DFT results

We ran r2SCAN+U on Lu2MgWO6 (space group P1, triclinic) and found that its CBM effective mass is 11.00 m_e.